| formula | space group | system | theory | remark | result |
|---|---|---|---|---|---|
| barium indium niobate | P4/mmm | +1% biaxial strain parallel to (001) | revPBE | - | E(ε) − E(0) 2.318 meV/atom; mean in-plane stress (negative in compression) 2.566 GPa |
| Lu2FeCoC2 | Pmmm | +2.4% biaxial strain parallel to (100) | PET-OMat-S (machine-learned potential) | - | E(ε) − E(0) 16.28 meV/atom; mean in-plane stress (negative in compression) 7.249 GPa |
| tetragonal BaTiO3 | P4mm | +1% biaxial strain in the (001) plane | DFT-PBE | - | E(ε) − E(0) 1.879 meV/atom; mean in-plane stress (negative in compression) 2.273 GPa |
| WMoS4 | P-6m2 | -2% biaxial strain parallel to (0001) | PBE+D3(BJ) | - | E(ε) − E(0) 13.39 meV/atom; mean in-plane stress (negative in compression) -6.238 GPa |
| lanthanum lutetium oxide | P3m1 | +1% biaxial strain parallel to (0001) | DFT-r2SCAN | - | E(ε) − E(0) 2.268 meV/atom; mean in-plane stress (negative in compression) 2.740 GPa |
| Sn5GeSi4 | R3m | -2% biaxial strain parallel to (11-20) | PET-MAD-S 1.6 (machine-learned potential) | - | E(ε) − E(0) 7.807 meV/atom; mean in-plane stress (negative in compression) -2.287 GPa |
| rocksalt aluminium nitride | - | +2% (111) biaxial strain, out-of-plane dimension fixed | MEAM (force field) | - | E(ε) − E(0) 14.51 meV/atom; mean in-plane stress (negative in compression) 12.80 GPa |
| Cd3Zn2S3Se2 | Cm | strained +2.25% in shear between [001] and [010] | Stillinger-Weber (force field) | - | E(ε) − E(0) 1.137 meV/atom; shear stress component 0.677 GPa |
| HfZrSn2S8 | C2/m | ε_[010] = +1%, uniaxial | DFT-PBE | - | E(ε) − E(0) 0.419 meV/atom; uniaxial stress (tension positive) 0.592 GPa |
| WMo3Te8 | Pmm2 | ε_[001] = -1%, uniaxial | rev-vdW-DF2 | - | E(ε) − E(0) 0.991 meV/atom; uniaxial stress (tension positive) -1.214 GPa |
| Ti2TaNb3N6 | Cm | +2.4% (100) biaxial strain, out-of-plane dimension fixed | DFT-PBE | doubtful | E(ε) − E(0) 25.33 meV/atom |
| Ge3Si | P-6m2 | +1.5% uniaxial strain along [0001] | PET-OMAD-S (machine-learned potential) | - | E(ε) − E(0) 2.047 meV/atom; uniaxial stress (tension positive) 1.953 GPa |
| MgCdZn2O4 | P3m1 | +2.25% (0001) biaxial strain, out-of-plane dimension fixed | MACE-MPA-0 (machine-learned potential) | - | E(ε) − E(0) 9.523 meV/atom; mean in-plane stress (negative in compression) 4.814 GPa |
| Na6PBi | P-6m2 | +2.25% biaxial strain parallel to (0001) | DFT-r2SCAN | - | E(ε) − E(0) 7.165 meV/atom; mean in-plane stress (negative in compression) 1.265 GPa |
| IrRh2Al3 | C2/m | -2.4% biaxial strain in the (001) plane | DFT-PBEsol | doubtful | E(ε) − E(0) 22.41 meV/atom |
| GeSi9 | R3m | -1.6% uniaxial strain along [0001] | Tersoff (force field) | - | E(ε) − E(0) 2.675 meV/atom; uniaxial stress (tension positive) -2.663 GPa |